With PBEsol+U, we obtain for Mg3Be3NiO8 in C2/m (remark: doubtful: the cell and its end members may not have kept one structure) an energy of mixing from Mg6NiO8 and Be6NiO8 in the Fm-3m structure of 111.3 meV/atom.